tetragonal SnGe2O6 (space group #136) / the study of doping limits (r²SCAN, against HSE06's band edges) / p-type dopability limit above the valence band edge 0.65 eV
half-Heusler NbRuSb (space group F-43m) / the study of doping limits (r²SCAN+rVV10, against HSE06's band edges) / p-type dopability limit above the valence band edge -0.10 eV / n-type doping limit below the conduction band minimum -0.43 eV